Calculated properties

DFT (r2SCAN) gives the (110) surface of MgZrCo2 (Fm-3m) (8.6 Å film) a mean nearest-neighbor separation of 2.541 Å, a slab thickness between the outermost nuclei of 6.981 Å and a minimum nearest-neighbour distance of 2.479 Å. hybrid DFT (HSE06) gives a neutral Mg-on-Au antisite in Mg2AuGaSe4 (I-42m) (32-atom cell) a theoretical largest energy gap near the Fermi level of 1.794 eV and a theoretical energy gap between occupied and unoccupied states of 0.000 eV. DFT (r2SCAN) gives Na substituting for Nb in Nb3Te (Pm-3n) (1 in 24) a lattice constant a of 5.279 Å, an average of the 14 shortest interatomic distances from the doping site of 3.092 Å and a per-atom volume change ΔV/V0 of 0.630 %. DFT (LDA) gives the (11-20) SnTi4C2Se surface (P-6m2) (slab thickness = 6.4 Å) an average DOS within approximately ±0.2 eV of the Fermi level of 0.713 states/eV per atom. DFT (r2SCAN) gives the (010) surface of WCrO4 (Cmmm) (13.4 Å film) (remark: not the ground state) an E_surf of 0.96 J m⁻². DFT (r2SCAN) predicts that the (111) Al2Y6N surface (Fm-3m) (slab thickness = 21.9 Å) has a mean nearest-neighbor separation of 2.577 Å, a slab thickness between the outermost nuclei of 19.54 Å and a minimum nearest-neighbour distance of 2.336 Å. r2SCAN+rVV10 predicts that the (100) NiCaSb2 surface (P4/nmm) (slab thickness = 4.3 Å) (remark: doubtful) has an average DOS within approximately ±0.2 eV of the Fermi level of 0.553 states/eV per atom. PBEsol+U predicts that the (001) surface of Na4UO5 (I4/m) (9.2 Å film) has an ionization potential of 4.14 eV. DFT (r2SCAN) gives Zr substituting for Sc (site 1 of 3) in ScAlN2 (P4mm) (1 in 12) a ΔE_sub of 0.86 eV. MACE-MPA-0 (machine-learned potential) predicts that AgAu2Nb (R3m) has a mean atomic volume of 18.0 Å³ per atom. DFT (LDA) gives Nb substituting for Sc in ScNi2 (Fd-3m) (1 in 8) an average DOS within approximately ±0.4 eV of the Fermi level of 0.878 states/eV per atom. SevenNet-0 (machine-learned potential) predicts that iron substituting for nickel (FeNi) in GaNi2La (R-3m) (1/16 substitution) has a ΔE_sub of 0.93 eV. DD-RSH-CAM predicts that ordered BeIn2Si0.5Ge0.5N4 (Amm2) has a theoretical band gap Eg of 2.45 eV. DFT (r2SCAN) gives the (001) SnIrSe surface (P2_1/c) (slab thickness = 8.9 Å) an E_surf of 1.05 J m⁻². optPBE-vdW predicts that antimony substituting for tin (SbSn) in SnMnAg2S4 (I-4) (1/4 substitution) (remark: doubtful: it includes the strain energy of another functional's geometry) has a ΔE_sub of 1.16 eV. DFT (r2SCAN) predicts that the (100) Nb5Ta8 surface (P-1) (slab thickness = 15.7 Å) has an E_vac − EF of 4.11 eV.